First-principles data

When tetragonal Al2SiSe (I-42d) is calculated with r2SCAN meta-GGA, the shear modulus is 35.9 GPa, the modulus of elasticity is 91.0 GPa, the Poisson ratio is 0.27, the mass density is 2.85 g/cm^3, the bulk modulus under hydrostatic loading is 65.5 GPa and the elastic anisotropy index Aᵁ is 0.51.
When orthorhombic strontium cobaltite (SrCoO3) (Cmc2_1) is calculated with r2SCAN+U, the formation energy from the elements is -1.89 eV/atom.
We ran r2SCAN meta-GGA on RhPtP (Pcca) and found that its bare plasma frequency ω_pl is 4.65 eV, its Fermi-surface rms average of v_F is 5.54 ×10⁵ m/s, its bulk resistivity × electron mean free path is 14.4 ×10⁻¹⁶ Ω m², its ħω_p,min is 4.26 eV, its maximum plasma frequency is 5.33 eV and its product of resistivity and electron mean free path along the most favourable axis is 9.58 ×10⁻¹⁶ Ω m².
When Ca2Ta2O6F (Fd-3m) is calculated with r2SCAN meta-GGA, the bare plasma frequency ω_pl is 0.50 eV, the Fermi-surface rms average of v_F is 1.01 ×10⁵ m/s, the bulk resistivity × electron mean free path is 219 ×10⁻¹⁶ Ω m² and the current spin polarization is 38 %.